First-principles data

When the reaction O-[C2H6ClSi]* + Hf(NMe2)4 → O-Hf(NMe2)3* + [C2H6ClSi]NMe2 (Hf(NMe2)4 = tetrakis(dimethylamido)hafnium) at a full inhibitor layer of dichlorodimethylsilane (bound by SiMe2Cl2 + H* → SiC2H6Cl* + HCl; 3.3 per nm²) on amorphous HfO2 with 6.7 OH per nm² (1.19 nm² cell) is calculated with rev-vdW-DF2//r2SCAN+rVV10 (remark: not checked against measurements; a higher saddle may lie on the way; an unconfirmed saddle; one patch of a glass that a learned potential made), the apparent activation energy relative to the separated reactants is 0.94 eV and the activation barrier relative to the adsorbed state is 1.50 eV.